DFT results

When an ordered monolayer of the carboxylic acid C7H5F9O2 (R-COOH → RCOO* + H*, R = 1H,1H,2H,2H-perfluorohexyl, H* on a surface anion) on bare α-Al2O3(0001) (2.04 molecules per nm², 2 per cell) is calculated with rev-vdW-DF2 (remark: this kind of calculation missed its lab check; includes a rearrangement of the surface; a surface atom has sunk, which raises the work function, and another form may be as low), the monolayer thickness d between the uppermost atoms of the uncoated substrate and of the molecules, neglecting H is 7.0 Å.